Computed values

Within transition-state theory with Eckart tunneling on ωB97M-V//ωB97X-D3(BJ), the gas-phase protolysis Pt(MeCp)(CH3)F2 + HF → Pt(MeCp)F3 + CH4 (remark: this method missed its lab check on rates) is found to have a log₁₀[k_∞(100 °C)/(cm³ molec⁻¹ s⁻¹)] of -36.5, a log₁₀[k_∞(200 °C)/(cm³ molec⁻¹ s⁻¹)] of -31.6, a log₁₀[k_∞(300 °C)/(cm³ molec⁻¹ s⁻¹)] of -28.3 and a log₁₀[k_∞(400 °C)/(cm³ molec⁻¹ s⁻¹)] of -26.0.
the homogeneous gas-phase protolytic reaction between Ta(CH3O)4(OH) and H2O producing Ta(CH3O)3(OH)2 and CH3OH was studied in transition-state theory with Eckart tunneling on r²SCAN-D4//ωB97X-D3(BJ) (remark: the same calculation in ωB97M-V missed its lab check on rates; overstated, as the saddle lies below the reactants), where its log₁₀[k_∞(100 °C)/(cm³ molec⁻¹ s⁻¹)] equals -11.4, its log₁₀[k_∞(200 °C)/(cm³ molec⁻¹ s⁻¹)] equals -11.9, its log₁₀[k_∞(300 °C)/(cm³ molec⁻¹ s⁻¹)] equals -12.2 and its log₁₀[k_∞(400 °C)/(cm³ molec⁻¹ s⁻¹)] equals -12.3.
Within transition-state theory with Eckart tunneling on CCSD(T)//ωB97X-D3(BJ), the oxidative addition reaction IrH(CO)3 + HI → IrH2I(CO)3 in the gas phase (remark: the same calculation in ωB97M-V missed its lab check on rates; overstated, as the saddle lies below the reactants; may be far slower at low pressure; its basis overbinds saddles with such heavy atoms, so the barrier is probably too low) is found to have a log₁₀[k_∞(100 °C)/(cm³ molec⁻¹ s⁻¹)] of -10.0, a log₁₀[k_∞(200 °C)/(cm³ molec⁻¹ s⁻¹)] of -10.5, a log₁₀[k_∞(300 °C)/(cm³ molec⁻¹ s⁻¹)] of -11.0 and a log₁₀[k_∞(400 °C)/(cm³ molec⁻¹ s⁻¹)] of -11.3.
the gas-phase oxygen transfer CuI + N2O → CuOI + N2 was studied in transition-state theory with Eckart tunneling on PW6B95-D3(BJ)//ωB97X-D3(BJ) (remark: the same calculation in ωB97M-V missed its lab check on rates; spin-contaminated; a lower saddle may exist; needs a change of spin, so may be far slower; a far lower saddle may exist), where its log10 of the singlet-channel high-pressure limiting rate coefficient in cm³ molecule⁻¹ s⁻¹ at 100 °C equals -28.9, its log10 of the singlet-channel high-pressure limiting rate coefficient in cm³ molecule⁻¹ s⁻¹ at 200 °C equals -25.3, its log10 of the singlet-channel high-pressure limiting rate coefficient in cm³ molecule⁻¹ s⁻¹ at 300 °C equals -23.0 and its log10 of the singlet-channel high-pressure limiting rate coefficient in cm³ molecule⁻¹ s⁻¹ at 400 °C equals -21.3.
Within transition-state theory with Eckart tunneling on PBE0-D3(BJ)//ωB97X-D3(BJ), the metathesis reaction SnH3Cl + SiH4 → SnH4 + SiH3Cl in the gas phase (remark: not checked against measurements) is found to have a log₁₀[k_∞(100 °C)/(cm³ molec⁻¹ s⁻¹)] of -32.6, a log₁₀[k_∞(200 °C)/(cm³ molec⁻¹ s⁻¹)] of -28.3, a log₁₀[k_∞(300 °C)/(cm³ molec⁻¹ s⁻¹)] of -25.4 and a log₁₀[k_∞(400 °C)/(cm³ molec⁻¹ s⁻¹)] of -23.4.
Within transition-state theory with Eckart tunneling on r²SCAN-D4//ωB97X-D3(BJ), the gas-phase protolysis Ir(CH3O)F5 + CH3OH → Ir(CH3O)2F4 + HF (remark: the same calculation in ωB97M-V missed its lab check on rates; one step's saddle wasn't found in DFT; strong spin-orbit coupling is left out) is found to have a log₁₀[k_∞(100 °C)/(cm³ molec⁻¹ s⁻¹)] of -29.1, a log₁₀[k_∞(200 °C)/(cm³ molec⁻¹ s⁻¹)] of -25.7, a log₁₀[k_∞(300 °C)/(cm³ molec⁻¹ s⁻¹)] of -23.5 and a log₁₀[k_∞(400 °C)/(cm³ molec⁻¹ s⁻¹)] of -21.9.
Within transition-state theory with Eckart tunneling on r²SCAN-D4//ωB97X-D3(BJ), the homogeneous gas-phase protolytic reaction between GeCl2(NH2)2 and NH3 producing GeCl(NH2)3 and HCl (remark: the same calculation in ωB97M-V missed its lab check on rates) is found to have a log₁₀[k_∞(100 °C)/(cm³ molec⁻¹ s⁻¹)] of -17.7, a log₁₀[k_∞(200 °C)/(cm³ molec⁻¹ s⁻¹)] of -16.0, a log₁₀[k_∞(300 °C)/(cm³ molec⁻¹ s⁻¹)] of -15.3 and a log₁₀[k_∞(400 °C)/(cm³ molec⁻¹ s⁻¹)] of -15.0.
Within transition-state theory with Eckart tunneling on CCSD(T)//ωB97X-D3(BJ), the vapor-phase conversion of RhCl(CO)2 to Rh(CH3C(O)O)(CO)2 by protonolysis with CH3C(O)OH (byproduct HCl) (remark: the same calculation in ωB97M-V missed its lab check on rates; overstated, as the saddle lies below the reactants; its basis overbinds saddles with such heavy atoms, so the barrier is probably too low) is found to have a log₁₀[k_∞(100 °C)/(cm³ molec⁻¹ s⁻¹)] of -11.8, a log₁₀[k_∞(200 °C)/(cm³ molec⁻¹ s⁻¹)] of -12.5, a log₁₀[k_∞(300 °C)/(cm³ molec⁻¹ s⁻¹)] of -13.0 and a log₁₀[k_∞(400 °C)/(cm³ molec⁻¹ s⁻¹)] of -13.3.
Within transition-state theory with Eckart tunneling on ωB97M-V//ωB97X-D3(BJ), the homogeneous gas-phase protolytic reaction between Al(CH3)(NH2)2 and NH3 producing Al(NH2)3 and CH4 (remark: this method missed its lab check on rates) is found to have a log₁₀[k_∞(100 °C)/(cm³ molec⁻¹ s⁻¹)] of -20.2, a log₁₀[k_∞(200 °C)/(cm³ molec⁻¹ s⁻¹)] of -18.8, a log₁₀[k_∞(300 °C)/(cm³ molec⁻¹ s⁻¹)] of -17.8 and a log₁₀[k_∞(400 °C)/(cm³ molec⁻¹ s⁻¹)] of -17.1.
the gas-phase protolysis MoHCp(CO)3 + N2H4 → Mo(NH2NH)Cp(CO)3 + H2 was studied in transition-state theory with Eckart tunneling on r²SCAN-D4//ωB97X-D3(BJ) (remark: the same calculation in ωB97M-V missed its lab check on rates; part of the path wasn't followed, so the barrier may be higher), where its log₁₀[k_∞(100 °C)/(cm³ molec⁻¹ s⁻¹)] equals -44.3, its log₁₀[k_∞(200 °C)/(cm³ molec⁻¹ s⁻¹)] equals -37.9, its log₁₀[k_∞(300 °C)/(cm³ molec⁻¹ s⁻¹)] equals -33.7 and its log₁₀[k_∞(400 °C)/(cm³ molec⁻¹ s⁻¹)] equals -30.6.
Within transition-state theory with Eckart tunneling on PBE0-D3(BJ)//ωB97X-D3(BJ), the gas-phase protolysis Al(C2H5)2Cl + HCl → Al(C2H5)Cl2 + C2H6 (remark: the same calculation in ωB97M-V missed its lab check on rates) is found to have a log₁₀[k_∞(100 °C)/(cm³ molec⁻¹ s⁻¹)] of -12.1, a log₁₀[k_∞(200 °C)/(cm³ molec⁻¹ s⁻¹)] of -12.3, a log₁₀[k_∞(300 °C)/(cm³ molec⁻¹ s⁻¹)] of -12.4 and a log₁₀[k_∞(400 °C)/(cm³ molec⁻¹ s⁻¹)] of -12.5.
the gas-phase abstraction Pt(CH3)2(cod) + Br → Pt(cyclo[CH2CH2CHCHCH2CHCHCH])(CH3)2 + HBr (cod: 1,5-cyclooctadiene) was studied in transition-state theory with Eckart tunneling on ωB97M-V//ωB97X-D3(BJ) (remark: not checked against measurements), where its log₁₀[k_∞(100 °C)/(cm³ molec⁻¹ s⁻¹)] equals -13.3, its log₁₀[k_∞(200 °C)/(cm³ molec⁻¹ s⁻¹)] equals -13.0, its log₁₀[k_∞(300 °C)/(cm³ molec⁻¹ s⁻¹)] equals -12.8 and its log₁₀[k_∞(400 °C)/(cm³ molec⁻¹ s⁻¹)] equals -12.6.
Ir(Me-amd)(CO)2(g) + H(g) → Ir(CH3NC(CH3)NCH2)(CO)2(g) + H2(g) (Me-amd: N,N'-dimethylacetamidinate) was studied in transition-state theory with Eckart tunneling on ωB97M-V//ωB97X-D3(BJ) (remark: not checked against measurements), where its log₁₀[k_∞(100 °C)/(cm³ molec⁻¹ s⁻¹)] equals -12.8, its log₁₀[k_∞(200 °C)/(cm³ molec⁻¹ s⁻¹)] equals -12.4, its log₁₀[k_∞(300 °C)/(cm³ molec⁻¹ s⁻¹)] equals -12.1 and its log₁₀[k_∞(400 °C)/(cm³ molec⁻¹ s⁻¹)] equals -11.8.
Within transition-state theory with Eckart tunneling on PW6B95-D3(BJ)//ωB97X-D3(BJ), the gas-phase abstraction Mo((CH3)3CN)2Cl2 + CH3 → Mo(CH3C(CH2)(CH3)N)((CH3)3CN)Cl2 + CH4 (remark: not checked against measurements) is found to have a log₁₀[k_∞(100 °C)/(cm³ molec⁻¹ s⁻¹)] of -18.2, a log₁₀[k_∞(200 °C)/(cm³ molec⁻¹ s⁻¹)] of -17.3, a log₁₀[k_∞(300 °C)/(cm³ molec⁻¹ s⁻¹)] of -16.6 and a log₁₀[k_∞(400 °C)/(cm³ molec⁻¹ s⁻¹)] of -16.0.
the gas-phase abstraction Rh(EtCp)(CO)2 + O → Rh(cyclo[C(CHCH3)CHCHCHCH])(CO)2 + OH was studied in transition-state theory with Eckart tunneling on r²SCAN-D4//ωB97X-D3(BJ) (remark: not checked against measurements; overstated, as the saddle lies below the reactants), where its log₁₀[k_∞(100 °C)/(cm³ molec⁻¹ s⁻¹)] equals -9.2, its log₁₀[k_∞(200 °C)/(cm³ molec⁻¹ s⁻¹)] equals -9.2, its log₁₀[k_∞(300 °C)/(cm³ molec⁻¹ s⁻¹)] equals -9.2 and its log₁₀[k_∞(400 °C)/(cm³ molec⁻¹ s⁻¹)] equals -9.1.
the metathesis reaction InCl3 + BBr3 → InBrCl2 + BBr2Cl in the gas phase was studied in transition-state theory with Eckart tunneling on r²SCAN-D4//ωB97X-D3(BJ) (remark: not checked against measurements; overstated, as the saddle lies below the reactants), where its log₁₀[k_∞(100 °C)/(cm³ molec⁻¹ s⁻¹)] equals -12.1, its log₁₀[k_∞(200 °C)/(cm³ molec⁻¹ s⁻¹)] equals -12.7, its log₁₀[k_∞(300 °C)/(cm³ molec⁻¹ s⁻¹)] equals -13.0 and its log₁₀[k_∞(400 °C)/(cm³ molec⁻¹ s⁻¹)] equals -13.3.
Within transition-state theory with Eckart tunneling on ωB97M-V//ωB97X-D3(BJ), the gas-phase protolysis HfCl4 + CH3C(O)OH → Hf(CH3C(O)O)Cl3 + HCl (remark: this method missed its lab check on rates; overstated, as the saddle lies below the reactants) is found to have a log₁₀[k_∞(100 °C)/(cm³ molec⁻¹ s⁻¹)] of -13.3, a log₁₀[k_∞(200 °C)/(cm³ molec⁻¹ s⁻¹)] of -13.6, a log₁₀[k_∞(300 °C)/(cm³ molec⁻¹ s⁻¹)] of -13.7 and a log₁₀[k_∞(400 °C)/(cm³ molec⁻¹ s⁻¹)] of -13.7.
the homogeneous gas-phase protolytic reaction between Mo(OH)Cl4 and H2O producing Mo(OH)2Cl3 and HCl was studied in transition-state theory with Eckart tunneling on ωB97M-V//ωB97X-D3(BJ) (remark: this method missed its lab check on rates), where its log₁₀[k_∞(100 °C)/(cm³ molec⁻¹ s⁻¹)] equals -15.1, its log₁₀[k_∞(200 °C)/(cm³ molec⁻¹ s⁻¹)] equals -14.9, its log₁₀[k_∞(300 °C)/(cm³ molec⁻¹ s⁻¹)] equals -14.7 and its log₁₀[k_∞(400 °C)/(cm³ molec⁻¹ s⁻¹)] equals -14.5.
Within transition-state theory with Eckart tunneling on ωB97M-V//ωB97X-D3(BJ), the oxidative addition reaction PtCl2(CO) + PH3 → PtH(PH2)Cl2(CO) in the gas phase (remark: this method missed its lab check on rates; in ωB97M-V at 300 °C it's limited by collisions, so only an upper bound; overstated, as the saddle lies below the reactants; may be far slower at low pressure; the pair may be trapped as a complex) is found to have a log₁₀[k_∞(100 °C)/(cm³ molec⁻¹ s⁻¹)] of -9.4, a log₁₀[k_∞(200 °C)/(cm³ molec⁻¹ s⁻¹)] of -9.3, a log₁₀[k_∞(300 °C)/(cm³ molec⁻¹ s⁻¹)] of -9.3 and a log₁₀[k_∞(400 °C)/(cm³ molec⁻¹ s⁻¹)] of -9.3.
Within transition-state theory with Eckart tunneling on PBE0-D3(BJ)//ωB97X-D3(BJ), the abstraction Al(C2H5)3(g) + CF3(g) → Al(C2H4)(C2H5)2(g) + CHF3(g) is found to have a log₁₀[k_∞(100 °C)/(cm³ molec⁻¹ s⁻¹)] of -15.8, a log₁₀[k_∞(200 °C)/(cm³ molec⁻¹ s⁻¹)] of -15.6, a log₁₀[k_∞(300 °C)/(cm³ molec⁻¹ s⁻¹)] of -15.4 and a log₁₀[k_∞(400 °C)/(cm³ molec⁻¹ s⁻¹)] of -15.2.
the oxidative addition reaction Ru(CH2CHCH2)2 + CH4 → RuH(CH2CHCH2)2(CH3) in the gas phase was studied in transition-state theory with Eckart tunneling on CCSD(T)//ωB97X-D3(BJ) (remark: the same calculation in ωB97M-V missed its lab check on rates; may be far slower at low pressure; its basis overbinds saddles with such heavy atoms, so the barrier is probably too low), where its log₁₀[k_∞(100 °C)/(cm³ molec⁻¹ s⁻¹)] equals -15.5, its log₁₀[k_∞(200 °C)/(cm³ molec⁻¹ s⁻¹)] equals -15.0, its log₁₀[k_∞(300 °C)/(cm³ molec⁻¹ s⁻¹)] equals -14.6 and its log₁₀[k_∞(400 °C)/(cm³ molec⁻¹ s⁻¹)] equals -14.4.
the homogeneous gas-phase protolytic reaction between SiBr2I2 and HI producing SiBrI3 and HBr was studied in transition-state theory with Eckart tunneling on ωB97M-V//ωB97X-D3(BJ) (remark: this method missed its lab check on rates), where its log₁₀[k_∞(100 °C)/(cm³ molec⁻¹ s⁻¹)] equals -38.8, its log₁₀[k_∞(200 °C)/(cm³ molec⁻¹ s⁻¹)] equals -33.4, its log₁₀[k_∞(300 °C)/(cm³ molec⁻¹ s⁻¹)] equals -29.9 and its log₁₀[k_∞(400 °C)/(cm³ molec⁻¹ s⁻¹)] equals -27.4.
Within transition-state theory with Eckart tunneling on PW6B95-D3(BJ)//ωB97X-D3(BJ), the vapor-phase conversion of AlCl3 to Al(CH3C(O)O)Cl2 by protonolysis with CH3C(O)OH (byproduct HCl) (remark: the same calculation in ωB97M-V missed its lab check on rates; overstated, as the saddle lies below the reactants) is found to have a log₁₀[k_∞(100 °C)/(cm³ molec⁻¹ s⁻¹)] of -9.8, a log₁₀[k_∞(200 °C)/(cm³ molec⁻¹ s⁻¹)] of -10.6, a log₁₀[k_∞(300 °C)/(cm³ molec⁻¹ s⁻¹)] of -11.1 and a log₁₀[k_∞(400 °C)/(cm³ molec⁻¹ s⁻¹)] of -11.5.
the metathesis reaction SiBr4 + BCl3 → SiBr3Cl + BBrCl2 in the gas phase was studied in transition-state theory with Eckart tunneling on r²SCAN-D4//ωB97X-D3(BJ) (remark: not checked against measurements), where its log₁₀[k_∞(100 °C)/(cm³ molec⁻¹ s⁻¹)] equals -34.6, its log₁₀[k_∞(200 °C)/(cm³ molec⁻¹ s⁻¹)] equals -30.4, its log₁₀[k_∞(300 °C)/(cm³ molec⁻¹ s⁻¹)] equals -27.6 and its log₁₀[k_∞(400 °C)/(cm³ molec⁻¹ s⁻¹)] equals -25.6.
Within transition-state theory with Eckart tunneling on PBE0-D3(BJ)//ωB97X-D3(BJ), the insertion reaction GeH4 + SiF2 → GeH3SiHF2 in the gas phase (remark: the same calculation in ωB97M-V missed its lab check on rates; may be far slower at low pressure) is found to have a log₁₀[k_∞(100 °C)/(cm³ molec⁻¹ s⁻¹)] of -28.3, a log₁₀[k_∞(200 °C)/(cm³ molec⁻¹ s⁻¹)] of -25.0, a log₁₀[k_∞(300 °C)/(cm³ molec⁻¹ s⁻¹)] of -22.8 and a log₁₀[k_∞(400 °C)/(cm³ molec⁻¹ s⁻¹)] of -21.2.
Within transition-state theory with Eckart tunneling on PBE0-D3(BJ)//ωB97X-D3(BJ), the gas-phase protolysis of SiF(CH3)2(N(CH3)2) with HF to SiF2(CH3)(N(CH3)2) + CH4 (remark: the same calculation in ωB97M-V missed its lab check on rates) is found to have a log₁₀[k_∞(100 °C)/(cm³ molec⁻¹ s⁻¹)] of -29.8, a log₁₀[k_∞(200 °C)/(cm³ molec⁻¹ s⁻¹)] of -26.4, a log₁₀[k_∞(300 °C)/(cm³ molec⁻¹ s⁻¹)] of -24.1 and a log₁₀[k_∞(400 °C)/(cm³ molec⁻¹ s⁻¹)] of -22.5.
the homogeneous gas-phase protolytic reaction between Al(C2H5)2(OH) and H2O producing Al(C2H5)(OH)2 and C2H6 was studied in transition-state theory with Eckart tunneling on CCSD(T)//ωB97X-D3(BJ) (remark: the same calculation in ωB97M-V missed its lab check on rates; overstated, as the saddle lies below the reactants), where its log₁₀[k_∞(100 °C)/(cm³ molec⁻¹ s⁻¹)] equals -13.3, its log₁₀[k_∞(200 °C)/(cm³ molec⁻¹ s⁻¹)] equals -13.3, its log₁₀[k_∞(300 °C)/(cm³ molec⁻¹ s⁻¹)] equals -13.3 and its log₁₀[k_∞(400 °C)/(cm³ molec⁻¹ s⁻¹)] equals -13.3.
Within transition-state theory with Eckart tunneling on PBE0-D3(BJ)//ωB97X-D3(BJ), the metathesis reaction WO2Cl2 + BBr3 → WO2BrCl + BBr2Cl in the gas phase (remark: not checked against measurements) is found to have a log₁₀[k_∞(100 °C)/(cm³ molec⁻¹ s⁻¹)] of -19.5, a log₁₀[k_∞(200 °C)/(cm³ molec⁻¹ s⁻¹)] of -18.6, a log₁₀[k_∞(300 °C)/(cm³ molec⁻¹ s⁻¹)] of -18.1 and a log₁₀[k_∞(400 °C)/(cm³ molec⁻¹ s⁻¹)] of -17.6.
the gas-phase abstraction Pt(CH3)2(cod) + O → Pt(cyclo[CH2CH2CHCHCH2CHCHCH])(CH3)2 + OH (cod: 1,5-cyclooctadiene) was studied in transition-state theory with Eckart tunneling on r²SCAN-D4//ωB97X-D3(BJ) (remark: not checked against measurements; overstated, as the saddle lies below the reactants), where its log₁₀[k_∞(100 °C)/(cm³ molec⁻¹ s⁻¹)] equals -9.2, its log₁₀[k_∞(200 °C)/(cm³ molec⁻¹ s⁻¹)] equals -9.2, its log₁₀[k_∞(300 °C)/(cm³ molec⁻¹ s⁻¹)] equals -9.2 and its log₁₀[k_∞(400 °C)/(cm³ molec⁻¹ s⁻¹)] equals -9.1.
Within transition-state theory with Eckart tunneling on r²SCAN-D4//ωB97X-D3(BJ), the vapor-phase conversion of IrCl(CO)3 to Ir(N(CH3)2)(CO)3 by ligand exchange with SiH3N(CH3)2 (byproduct SiH3Cl) (remark: not checked against measurements) is found to have a log₁₀[k_∞(100 °C)/(cm³ molec⁻¹ s⁻¹)] of -20.1, a log₁₀[k_∞(200 °C)/(cm³ molec⁻¹ s⁻¹)] of -19.3, a log₁₀[k_∞(300 °C)/(cm³ molec⁻¹ s⁻¹)] of -18.7 and a log₁₀[k_∞(400 °C)/(cm³ molec⁻¹ s⁻¹)] of -18.3.
Within transition-state theory with Eckart tunneling on r²SCAN-D4//ωB97X-D3(BJ), the gas-phase ligand exchange TaH2Cl3 + SiH4 → TaH3Cl2 + SiH3Cl (remark: not checked against measurements) is found to have a log₁₀[k_∞(100 °C)/(cm³ molec⁻¹ s⁻¹)] of -25.0, a log₁₀[k_∞(200 °C)/(cm³ molec⁻¹ s⁻¹)] of -22.5, a log₁₀[k_∞(300 °C)/(cm³ molec⁻¹ s⁻¹)] of -20.9 and a log₁₀[k_∞(400 °C)/(cm³ molec⁻¹ s⁻¹)] of -19.7.
the gas-phase protolysis Ga(C2H5)2Cl + HCl → Ga(C2H5)Cl2 + C2H6 was studied in transition-state theory with Eckart tunneling on CCSD(T)//ωB97X-D3(BJ) (remark: the same calculation in ωB97M-V missed its lab check on rates; its basis overbinds saddles with such heavy atoms, so the barrier is probably too low), where its log₁₀[k_∞(100 °C)/(cm³ molec⁻¹ s⁻¹)] equals -18.7, its log₁₀[k_∞(200 °C)/(cm³ molec⁻¹ s⁻¹)] equals -17.6, its log₁₀[k_∞(300 °C)/(cm³ molec⁻¹ s⁻¹)] equals -16.8 and its log₁₀[k_∞(400 °C)/(cm³ molec⁻¹ s⁻¹)] equals -16.2.